DFT results

wurtzite AlN, silicon atom occupying an aluminum lattice site neighboring a native nitrogen interstitial, charge -1, spin 1/2, about C1 symmetry, nucleus: Al with 5 N at 1.92 to 2.08 Å, 2.94 Å from the atom with the most spin by r2SCAN on HSE06 geometries (remark: this charge is never the stable one; the isotropic part lacks core polarization) => ²⁷Al isotropic hyperfine coupling constant 29.0 MHz, ²⁷Al dipolar hyperfine coupling b (A_∥ = a_iso + 2b) 1.39 MHz
alpha-Al2O3 (R-3c), C on Al's site next to Zr on Al's site, charge +1, spin 1/2, about C3 symmetry, nucleus: Al with 6 O at 1.77 to 2.21 Å, 3.0 Å from the atom with the most spin, mean of 3 alike by HSE06 (remark: this charge is never the stable one; the isotropic part lacks core polarization) => ²⁷Al isotropic hyperfine coupling constant 6.30 MHz, ²⁷Al dipolar hyperfine coupling b (A_∥ = a_iso + 2b) 1.12 MHz